{"compound": "triclinic C7H8O2Te", "space_group": "P-1, No. 2", "system": "uniaxial [010] strain of +1.5%", "method": "HSEsol", "computed band gap [eV]": 2.96}
{"compound": "tetragonal Br2HK", "space_group": "I4/mcm, No. 140", "system": "under +1.5% shear between [001] and [100]", "method": "rSCAN", "computed smallest direct gap [eV]": 5.184}